## InGaAl2O6 [Cm], Hg substituting for Al (6-fold site), 1 in 6
r²SCAN+D4 results
remark: doubtful: it includes the strain energy of another functional's geometry
substitution energy E_sub: 8.58 eV

## trigonal In₃P₂Sb [#156], O on the P site (site 1 of 2), 1 of 8 replaced
LDA results
remark: doubtful
substitution energy E_sub: -1.35 eV

## tetragonal Pt₅InP [#123], Zn on the In site, 1 of 4 replaced
PBEsol results
substitution energy E_sub: 0.14 eV

## vacancy-ordered double perovskite Cs₂PbCl₆, Sb on the Pb site, 1 of 4 replaced
PET-OMat-S+D3(BJ) (machine-learned potential) results
substitution energy E_sub: -0.67 eV

## TiPtSe2Te2, Sb substituting for Te (next to 3 Ti) in a sheet, 1 in 8
PBEsol results
substitution energy E_sub: 0.71 eV

## beta-HgS [F-43m], Li substituting for Hg, 1 in 16
LDA results
substitution energy E_sub: -1.17 eV

## AuAg9In2 [P4/mmm], Al substituting for In, 1 in 4
r2SCAN results
remark: doubtful
substitution energy E_sub: 0.12 eV

## trigonal Ga₄PAs₂Sb [#156], C on the P site, 1 of 4 replaced
PBE results
remark: doubtful: it includes the strain energy of another functional's geometry
substitution energy E_sub: 2.64 eV

## rhombohedral Li₂NbBiO₆ [#146], Pb on the Li site (site 1 of 2), 1 of 14 replaced
PBEsol results
substitution energy E_sub: 1.16 eV

## orthorhombic W₂MoSi₆ [#69], Ga on the Si site (next to 1 Mo, 5 Si and 4 W), 1 of 18 replaced
PBEsol results
remark: doubtful
substitution energy E_sub: 0.69 eV

## tetragonal CdMg₃O₄ [#115], Al on the Mg site (site 2 of 2), 1 of 12 replaced
r2SCAN results
substitution energy E_sub: -0.60 eV

## rhombohedral Cd₂SeTe [#160], Sb on the Te site, 1 of 7 replaced
PBE+D3(BJ) results
remark: doubtful: it includes the strain energy of another functional's geometry
substitution energy E_sub: 1.56 eV